First-principles data

crystal	functional	remark	log10(k1/s⁻¹), forward step, T = 200 °C	log10(k1/s⁻¹), forward step, T = 300 °C	log10(k1/s⁻¹), forward step, T = 400 °C	base-10 logarithm of the per-site reverse rate constant in s⁻¹ at 300 °C and unit coverages
CHCHCHCHCH* → CHCHCHCH* + CH* on the Si-terminated (101̄1) surface of hexagonal MoSi₂	harmonic transition-state theory on r2SCAN+rVV10//rev-vdW-DF2	the same calculation in rev-vdW-DF2 missed its lab check on barriers	1.2	3.2	4.6	1.1
Al(CH₃)I(ads) → Al(CH₃)(ads) + I(ads) on the Mo(111) surface	harmonic transition-state theory on optB88-vdW//rev-vdW-DF2	the same calculation in rev-vdW-DF2 missed its lab check on barriers; no saddle, as the path falls straight to the products	12.3	12.3	12.4	7.1